Compound & Symmetry & Theory & Result \\
\hline
MgGeO₃ & C2/m & GGA-PBEsol & mean distance from Ge to its 4 nearest neighbours 1.780 Å \\
Mg₂GeSiN₄ & Pc & GGA-PBEsol & mean distance from Ge to its 4 nearest neighbours 1.858 Å \\
Si₃GeN₄O₂ & P1 & DFT-LDA & mean distance from Ge to its 4 nearest neighbours 1.797 Å \\
Si3Ge3N8 & C2 & GGA-PBEsol & mean distance from Ge to its 4 nearest neighbours 1.844 Å; mean distance from Si to its 4 nearest neighbours 1.750 Å \\
SiGe₃N₄O₂ & P1 & GGA-PBEsol & mean distance from Ge to its 4 nearest neighbours 1.816 Å \\
Si₂GeC & Pm & GGA-PBE & mean distance from Ge to its 4 nearest neighbours 2.267 Å; mean distance from C to its 4 nearest neighbours 2.006 Å \\
Ti₃GeO₈ & Imm2 & DFT-LDA & mean distance from Ge to its 4 nearest neighbours 1.857 Å \\
Ag₄GeCS₆ & Cm & GGA-PBE & mean distance from Ge to its 4 nearest neighbours 2.259 Å; mean distance from C to its 4 nearest neighbours 2.117 Å \\
SiGeO₄ & C222₁ & GGA-PBEsol & mean distance from Ge to its 4 nearest neighbours 1.760 Å \\
Sn₂GeCSi₈ & Cm & r2SCAN meta-GGA & mean distance from Ge to its 4 nearest neighbours 2.393 Å; mean distance from C to its 4 nearest neighbours 2.174 Å \\